Q: What does HISS give for a Si dangling bond (backed by three N) with P in place of the Si near the interface of SiO2 on Si3N4 (6.8 Å into the amorphous Si3N4 from interface 1) (remark: one site in one model; a metastable level in HSE06; the same calculation in HSE06 missed its lab check)?
A: The (+2/+1) charge transition level above the a-Si3N4 VBM is 2.53 eV, the (+1/0) charge transition level above the a-Si3N4 VBM is 1.69 eV, the (0/-1) charge transition level above the a-Si3N4 VBM is 4.23 eV and the (-1/-2) charge transition level above the a-Si3N4 VBM is 3.63 eV.